First-principles data

a-SiO$_2$ on a-InGaZnO$_4$, interstitial O (charge 0; 3.2 Å into the amorphous InGaZnO4 from the interface; nearest its centre are O at 0.0 Å, O at 1.5 Å and In at 2.2 Å) in a stack by PBEsol on HSE06 geometries (remark: atoms' shifts narrowly missed their lab check; one small model of the interface; includes a wider rearrangement of the stack) -> defect-induced initial-state ΔE$_B$(O 1s) for one atom at a distance of 2.9 Å from the defect center -0.05 eV, defect-induced initial-state ΔE$_B$(O 1s) for one atom at a distance of 3.0 Å from the defect center -0.01 eV, defect-induced ΔE$_B$(O 1s) (initial state, one atom 3.1 Å from the defect center, lower of 2 distinct values there) -0.23 eV, defect-induced chemical shift of the oxygen 1s binding energy (initial state, one atom, higher-valued of 2 environments at 3.1 Å from the defect centre) -0.01 eV, defect-induced initial-state ΔE$_B$(In 3d) for one atom at a distance of 3.1 Å from the defect center -0.33 eV, defect-induced ΔE$_B$(O 1s) (initial state, one atom 3.2 Å from the defect center, lower of 2 distinct values there) -0.30 eV
decomposition of CH$_2$CCHC(CH$_2$)OH* into CH$_2$CCHC(CH$_2$)O* and H* over Ni/Si-terminated NiSi(010) (lattice constants ordered b < a < c) by r2SCAN+rVV10//rev-vdW-DF2 (remark: not checked against measurements) -> energy of reaction with all species adsorbed separately -0.92 eV
the gas-phase protolysis SiH2I2 + CH3CH2OH → SiH2IOCH2CH3 + HI by ωB97M-V//ωB97X-D3(BJ) -> Eckart tunnelling correction κ for the highest-energy TS at 100 °C 1, Eckart tunnelling correction κ for the highest-energy TS at 200 °C 1, Eckart tunnelling correction κ for the highest-energy TS at 300 °C 1, Eckart tunnelling correction κ for the highest-energy TS at 400 °C 1
α-aluminium oxide (R-3c, No. 167), carbon dopant on an oxygen site next to a lanthanum dopant on an aluminum site, minimum-energy configuration at every charge state by r2SCAN (remark: its two charges lie on unlike sites or axes; not checked against measurements) -> acceptor ionization energy (0/−) 3.56 eV, dε(0/-1)/dP, referenced to the VBM 16 meV/GPa, shift per unit pressure of the (0/-1) trap depth measured from the conduction band edge, E$_C$ − E$_T$ 34 meV/GPa
gas-phase oxidative addition Rh(C2H4)(acac) + N2H4 → Rh(C2H4)(acac)(NH2)2, acac: acetylacetonate by ωB97X-D3(BJ) -> S(products) − S(reactants) at 298 K and 1 bar -169.1 J/(mol K), zero-point vibrational energy contribution to the heat of reaction 0.9 kJ/mol
bare Mo$_2$N(001) in its β phase, ordered monolayer of the amine C4H11N (R-NH2 → RNH2*, R = butyl), 3.69 molecules/nm², 2 per cell by optB88-vdW on rev-vdW-DF2 geometries (remark: this kind of calculation missed its lab check; r2SCAN+rVV10's magnetism here may be an artefact; such changes were mostly too negative; noisy by about 0.05 eV) -> ΔWF upon coating -2.09 eV
amorphous In2O3, reaction In-O + NH3 → In-NH2 + H-O of one molecule with one In-O bond, lowest found in a search over such bonds by r2SCAN+rVV10 (remark: this method missed its lab check on reaction energies; a learned potential made the glass; the search is unsure in glasses with a metal) -> energy of reaction from the separated gas molecule and glass, negative when energetically favored 0.11 eV
second transition state in the aqueous oxidation of the Si-H bond of SiH(GeH3)2-H (a cluster model of SiGe) by H2O2 with HF, 3 further explicit waters, etchant at 1 mol/L, its parts already together, multistep oxidation; at this point: H-O forms, Si-H breaks and O-O breaks by ωB97M-V/SMD//B3LYP-D4 -> Si–H(leaving group) Wiberg bond index 0.71, IAO atomic charge at the Si centre 0.56 e, IAO charge on the leaving H -0.12 e
R3m phase of InGaZnO$_4$ with niobium impurities occupying 4% of the gallium lattice sites (4.9×10²⁰ per cm³), crystalline, Ga and Zn in distinct layers, ordered neutral dopants, lattice constants fixed at pristine r2SCAN values, dopant site symmetry m, SOC neglected by LAK on r2SCAN geometries (remark: not checked against measurements) -> mean energy of the lowest Nb d level in the conduction band above the valence band edge 3.23 eV, low-energy edge of the lowest niobium d level in the conduction band above the valence-band edge 3.17 eV, top of the lowest Nb d level in the conduction band above the valence band edge 3.28 eV, occupancy of the lowest Nb d level in the conduction band 2 %, percentage of the lowest Nb d level in the conduction band residing on Nb 67 %
uncoated ZrN(100) substrate, ordered monolayer of the amine C12H27N (R-NH2 → RNH2*, R = dodecyl), 3.82 molecules/nm², 2 per cell by rev-vdW-DF2 (remark: not checked against measurements) -> energy of reaction per attached molecule starting from the unfunctionalised substrate and the gas (negative if downhill) -1.90 eV, monolayer formation energy per unit area from the uncoated surface and the gas (negative if favourable) -7.2 eV/nm², work function of the bare surface 2.73 eV
niobium mononitride (P-6m2, No. 187), nickel dopant on a nitrogen site by PBEsol on r2SCAN geometries (remark: not checked against measurements) -> defect formation energy of dissolved Ni, chemical potentials set by bulk Ni and N$_2$ 7.28 eV
In-Ga-Zn oxide (amorphous, 3:1:2 metal atomic ratio), O atom (bonded to 1 In and 2 Ga; 3.64 Å from the defect) at interstitial H (charge -1; as H on metal; nearest metals Zn at 1.6 Å, Zn at 1.8 Å, Zn at 3.0 Å, Zn at 3.6 Å and Ga at 3.7 Å) by r2SCAN (remark: not checked against measurements; a learned potential made the glass; usually not the lowest form at this charge; includes a lasting rearrangement of the glass; without the cell's charged background, about 0.2 eV higher per unit of positive charge; with the core hole its sign may differ) -> initial-state O 1s core-level shift (CLS) from the mean O binding energy in the defect-free film 0.23 eV, initial-state O 1s core-level binding energy shift relative to the same atom in the defect-free structure 0.11 eV